* clean (110) surface of tungsten, surface W atom (bonded to H and 10 W, and to N and C of the adsorbate; 0.1 Å above the adsorbate-free surface's top heavy atom) beside reacted Mo(NMe2)4 (split into C8H22MoN4 (on W) and 2 × H (on W)), surface concentration Γ = 0.88 nm⁻²: r2SCAN ΔSCF on r2SCAN+rVV10 geometries (remark: its lab check passed, but had no case like this; other products may be lower) core-level W 4f7/2 binding energy (from the Fermi level, calibrated to one measured line) 31.69 eV, core-level W 4f7/2 binding-energy shift (relative to the substrate's own line) 0.30 eV, initial-state part of the W 4f7/2 shift (relative to the substrate's own line) 0.40 eV, final-state (screening) part of the W 4f7/2 shift (relative to the substrate's own line) -0.10 eV